DFT results

bare Ge(100) p(2×2) surface with tilted dimers, surface Ge atom (bonded to 3 Ge, and to Hf of the adsorbate; 0.3 Å below the adsorbate-free surface's top heavy atom) beside intact adsorbed HfCl4, coverage 0.78 per nm²
functional: r²SCAN+rVV10
min. Ge-Ge bond distance: 2.45 Å
maximum bond distance r_max(Ge–Ge): 2.51 Å
surface–adsorbate Ge–Hf bond length: 2.72 Å